{"formula": "Al6C6Ca2Mg", "sg": "No. 162", "xc": "PET-MAD-S 1.6 (machine-learned potential)", "transverse speed of sound in a polycrystal [km/s]": 5.862, "elastic Debye temperature [K]": 826.4}
{"formula": "CoCuNiTa", "sg": "No. 47", "xc": "DFT (PBEsol)", "transverse speed of sound in a polycrystal [km/s]": 1.841, "elastic Debye temperature [K]": 270.3}
{"formula": "AgInSeTe2Zn", "sg": "No. 1", "xc": "PET-OMAD-S (machine-learned potential)", "transverse speed of sound in a polycrystal [km/s]": 1.681, "elastic Debye temperature [K]": 182.2}
{"formula": "CaMoO6Pb2", "sg": "No. 12", "xc": "HISS", "transverse speed of sound in a polycrystal [km/s]": 2.392, "elastic Debye temperature [K]": 330.4}
{"formula": "MgPb3Sn2Te6", "sg": "No. 12", "xc": "DFT (PBEsol)", "transverse speed of sound in a polycrystal [km/s]": 1.914, "elastic Debye temperature [K]": 200.7}
{"formula": "Ge4NbTi3Zr4", "sg": "No. 121", "xc": "MACE-MPA-0 (machine-learned potential)", "transverse speed of sound in a polycrystal [km/s]": 3.198, "elastic Debye temperature [K]": 402.8}
{"formula": "Th4N4ClF3", "sg": "Cm", "xc": "DFT (PBEsol)", "transverse speed of sound in a polycrystal [km/s]": 2.004, "elastic Debye temperature [K]": 252.7}
{"formula": "Mo2NiRh", "sg": "No. 47", "xc": "DFT (PBEsol)", "transverse speed of sound in a polycrystal [km/s]": 3.458, "elastic Debye temperature [K]": 482.4}
{"formula": "PtRhVW", "sg": "No. 47", "xc": "HSEsol", "transverse speed of sound in a polycrystal [km/s]": 3.377, "elastic Debye temperature [K]": 465.5}
{"formula": "AlCa3Ga2O14Si2Ta", "sg": "No. 5", "xc": "DFT (PBEsol)", "transverse speed of sound in a polycrystal [km/s]": 2.946, "elastic Debye temperature [K]": 429.0}
{"formula": "AlB4P4Sb", "sg": "No. 82", "xc": "DFT (r2SCAN)", "transverse speed of sound in a polycrystal [km/s]": 5.551, "elastic Debye temperature [K]": 748.3}
{"formula": "BeS3Zn2", "sg": "No. 44", "xc": "DFT (PBEsol)", "transverse speed of sound in a polycrystal [km/s]": 3.365, "elastic Debye temperature [K]": 431.1}
{"formula": "BeCu2GeS3Se", "sg": "No. 8", "xc": "DFT (PBEsol)", "transverse speed of sound in a polycrystal [km/s]": 2.939, "elastic Debye temperature [K]": 376.1}
{"formula": "Al3AsP2", "sg": "No. 115", "xc": "DFT (PBEsol)", "transverse speed of sound in a polycrystal [km/s]": 3.921, "elastic Debye temperature [K]": 469.2}
{"formula": "Ag2CdGeSeTe3", "sg": "No. 8", "xc": "DFT (PBEsol)", "transverse speed of sound in a polycrystal [km/s]": 1.535, "elastic Debye temperature [K]": 166.1}
{"formula": "ordered MgTe0.25S0.5Se0.25", "sg": "No. 25", "xc": "PET-OMAD-S (machine-learned potential)", "transverse speed of sound in a polycrystal [km/s]": 2.269, "elastic Debye temperature [K]": 257.2}